compound; system; theory; result
tetragonal P42/nmc ZrO2 with C occupying 3.12% of anion sites and compensating V_O on 3.12% of O sites; variable-cell relaxation to zero stress, Zr32C2O60 supercell; r²SCAN+rVV10; "Zr effective coordination number 6.7; average length of bonds to Zr 2.165 angstrom; O effective coordination number 3.5; average length of bonds to O 2.164 angstrom; C effective coordination number 4.0; average length of bonds to C 2.167 angstrom"
tetragonal (P42/nmc) ZrO2 with N on 1.56% of the anion sites and H on 1.56% of the anion sites; stress-free, Zr32O62NH cell; r²SCAN+rVV10; "Zr effective coordination number 6.7; average length of bonds to Zr 2.156 angstrom; O effective coordination number 3.4; average length of bonds to O 2.157 angstrom; H effective coordination number 2.7; average length of bonds to H 2.135 angstrom"